Computed values

PET-OMat-S (machine-learned potential) predicts that CoNiZn2 (Fm-3m) has a shear modulus (Hill average) of 67.37 GPa, a Young's modulus (Hill average) of 176.3 GPa, an elastic constant C11 of 192.3 GPa, an elastic constant C12 of 134.0 GPa, an elastic constant C44 of 116.7 GPa and a Poisson's ratio (Hill average) of 0.308.